According to ωB97M-V/SMD//B3LYP-D4 with no outer waters, [Pt(C₅H₇O₂)(OH)(H₂O)] in water (square planar, singlet, ligand bound by 2 carbonyl O; ligand, in any protonation state: acetylacetonate) (remark: a structure keeps a stray imaginary mode) has an IAO charge on Pt of 0.88 e, an intrinsic atomic orbital charge on the acetylacetonate ligand of -0.44 e, an OH2 ligand group charge from intrinsic atomic orbital analysis of 0.20 e, an IAO fragment charge of the hydroxido ligand of -0.64 e and a most positive H atomic charge (IAO) of 0.449 e. At the ωB97M-V/SMD//B3LYP-D4 with no outer waters level, [Pt(C₂H₆NO)(OH)₃(H₂O)] in water (octahedral, singlet, ligand bound by 1 alcohol O and 1 amine N; ligand, in any protonation state: ethanolamine) shows an IAO charge on Pt of 1.68 e, an intrinsic atomic orbital charge on the ethanolamine ligand of -0.12 e, an IAO group charge averaged over the hydroxide ligands of -0.58 e, an OH2 ligand group charge from intrinsic atomic orbital analysis of 0.20 e and a most positive H atomic charge (IAO) of 0.443 e.